Computed values

With PBEsol on r2SCAN+rVV10 geometries, we obtain for (001)-oriented polar orthorhombic Hf$_{0.5}$Zr$_{0.5}$O$_2$ (space group Pca2_1) between short-circuited niobium-terminated NbN(111) electrodes (d = 8 cation planes, ordered cation sublattice, B1-phase NbN strained to be commensurate with the film, one domain, abrupt junctions, P referred to the cubic fluorite parent phase) (remark: not checked against measurements; an electrode reconstructed; a band edge may be pinned at the Fermi level) an out-of-plane electric field E$_z$ inside the film (negative if antiparallel to P) of -2.4 MV/cm.

With RPBE on r2SCAN+rVV10 geometries, we obtain for a ferroelectric Pca2_1 ZrO$_2$(111) film sandwiched between Co(0001) electrodes under short-circuit conditions (6-cation-layer monodomain film, sharp interfaces, hcp Co electrodes strained to the film lattice, P referenced to cubic fluorite) (remark: not checked against measurements; an electrode reconstructed) an out-of-plane electric field E$_z$ inside the film (negative if antiparallel to P) of 0.3 MV/cm.

Calculations on a wurtzite Al$_{0.67}$Sc$_{0.33}$N(0001) capacitor with short-circuited Mo(110) electrodes (8 cation planes thick, ordered alloy with zigzag chains of the rarer cation, bcc Mo strained to fit the film, abrupt single-domain model, with Pt in place of the metal of the electrode's first plane at its top interface, polarized away from the top interface) with r2SCAN+rVV10 (remark: not checked against measurements; an electrode reconstructed) yield an out-of-plane electric field E$_z$ inside the film (negative if antiparallel to P) of -3.2 MV/cm.

Calculations on a ferroelectric Pca2_1 Hf$_{0.5}$Zr$_{0.5}$O$_2$(001) film sandwiched between W(110) electrodes under short-circuit conditions (8 cation planes thick, ordered alloy, bcc W strained to fit the film, abrupt single-domain model, polarization counted from cubic fluorite, with Mo in place of all the outermost cations and 1 O added for each outermost cation at its top interface, polarized away from the top interface) with LDA on r2SCAN+rVV10 geometries (remark: not checked against measurements; sensitive to spin) yield an out-of-plane electric field E$_z$ inside the film (negative if antiparallel to P) of -1.0 MV/cm.

With r2SCAN+rVV10, we obtain for a shorted capacitor of tetragonal (P4mm) KNbO3 (001) between Ni-ended NiAl(001) electrodes (16 cation planes thick, ending in NbO2 below and KO above, CsCl-type NiAl strained to fit the film, abrupt single-domain model, polarized toward the top interface) (remark: not checked against measurements; sensitive to the k-mesh; carriers spilled into the film in r2SCAN+rVV10, so barriers and fields reflect a pinned band edge, not the interface) an out-of-plane electric field E$_z$ inside the film (negative if antiparallel to P) of -0.5 MV/cm.

Calculations on a tetragonal P42/nmc ZrO$_2$ (100) film sandwiched between Rh(110) electrodes under short-circuit conditions (film of 8 cation layers held to the polar phase's cell, pseudocubic indexing, 4-fold axis in-plane and aligned with the polar phase's long axis, face-centred cubic Rh in-plane strained to the film, abrupt, single domain) with LDA on r2SCAN+rVV10 geometries (remark: not checked against measurements) yield an out-of-plane electric field strength in the film of 0.0 MV/cm.

With r2SCAN+rVV10, we obtain for a shorted capacitor of polar (Pca21) HfO2 (001) between W(110) electrodes (8 cation planes thick, bcc W strained to fit the film, abrupt single-domain model, polarization counted from cubic fluorite, with 1 O added for each outermost cation at its top interface, polarized toward the top interface) (remark: not checked against measurements) an out-of-plane electric field E$_z$ inside the film (negative if antiparallel to P) of 0.0 MV/cm.

With LDA on r2SCAN+rVV10 geometries, we obtain for (001)-oriented polar orthorhombic Hf$_{0.5}$Zr$_{0.5}$O$_2$ (space group Pca2_1) between short-circuited tantalum-terminated TaN(111) electrodes (8 cation planes thick, ordered alloy, rock-salt TaN strained to fit the film, abrupt single-domain model, polarization counted from cubic fluorite, with 1 O removed for each outermost cation at its top interface, polarized toward the top interface) (remark: not checked against measurements; an electrode reconstructed) an out-of-plane electric field E$_z$ inside the film (negative if antiparallel to P) of -1.8 MV/cm.